First-principles data

Measurements on SiC (F-43m) find a smallest direct gap of 6.0 eV (cubic, 300 K). At the DFT (PBE) level, 3C-SiC [F4̄3m, cubic] shows a calculated smallest direct gap of 4.527 eV. According to PBE+U, RbAgFeO₂ [Cccm, orthorhombic] has a largest spin moment on one atom of 4.050 μB. At the DFT (PBEsol) level, SnCdS₂ [P4/mmm, tetragonal] shows an energy of formation of -0.5 eV/atom. At the DFT (PBEsol) level, Ti₂Ni₂AlSb [R3m, rhombohedral] shows a lattice constant a of 4.067 Å, a lattice constant c of 20.05 Å, a density of 6.277 g/cm³, a mean distance to the nearest neighbour of 2.437 Å, a shortest distance from Ti to its first shell of neighbours of 2.359 Å and a longest distance from Ti to its first shell of neighbours of 2.950 Å. According to DFT (PBEsol), AgMn4O8 [R-3m] (+0.8% uniaxial strain along [11-20]) has a mean transverse strain of -0.234 %. At the DFT (LDA) level, a 2D sheet of TiTaS₂Te₂ (biaxial in-plane strain ε = +1%) shows a work function of 4.9 eV. At the HSE06@PBE level, K2MgSiO4 [F-43m] shows a calculated smallest direct gap of 4.418 eV. At the r²SCAN+rVV10 level, Zn₂NiO₃ [P3̄m1, trigonal] (biaxially strained by -2% in the (0001) plane) shows a volume of 9 Å³/atom.